DFT results

In2GaAl2As5 in I-4m2 | r²SCAN | volume: 25 Å^3/atom
Pd9Mg2Cd in P-3m1 | HISS | density of electronic states g(E) within roughly 0.4 eV on either side of the Fermi level: 0.572 states/eV per atom
NiAuIn2 in P4/mmm, pressurized to 10 GPa | r²SCAN | unit-cell edge length a: 3.056 Å | c: 6.941 Å | mass density: 12.43 g cm⁻³ | average nearest-neighbor distance ⟨dNN⟩: 2.715 Å | ⟨d⟩ from the Ni site to its 8 NNs: 2.654 Å
Ni5Ag in Cmmm | PBEsol (remark: without LO-TO splitting) | ω_max(Γ): 277 cm-1
Ga2Al4P3Sb3 in P-4m2 | SOGGA | direction-averaged hole mass mh (harmonic mean): 0.186 mₑ
Pd5Li in Cmmm | HSE06 (remark: without LO-TO splitting) | ω_max(Γ): 347 cm-1
cubic double perovskite strontium aluminum tantalate, biaxially strained by +3% in the (110) plane | r2SCANh | calculated band gap: 4.7 eV
Al3B2As5 in R3m | PET-OMat-S (machine-learned potential) | volume: 20 Å^3/atom
zinc-blende Si0.5Ge0.5, +2.25% [110] uniaxial strain | WC | calculated minimum direct band gap: 1.275 eV
In3Ga3AlP7 in R3m | LDA (remark: doubtful: it includes the strain energy of another functional's geometry) | formation enthalpy: -0.3 eV atom⁻¹
WAlO4 in P2_1/c | PBEsol (remark: without LO-TO splitting) | ω_max(Γ): 780 cm-1
Bi2ZrO5 in Cmc2_1, lattice fixed to that of Bi2TiO5 | r²SCAN | lowest optical-branch frequency at the BZ center (negative for an imaginary mode): 70.55 cm-1
Zn3Se2Te in P3m1 | r²SCAN | direction-averaged hole mass mh (harmonic mean): 0.307 mₑ
SrH4O2Cl2 in C2/m | HSEsol (remark: doubtful: it relaxed to a cell whose proportions differ from the given one's by over 8%) | calculated band gap: 6.8 eV
AsP3 in R3 | M05 | calculated minimum direct band gap: 2.914 eV
Ba2CaRuSe6 in I4/m | PBEsol | lowest optical-branch frequency at the BZ center (negative for an imaginary mode): -125.5 cm-1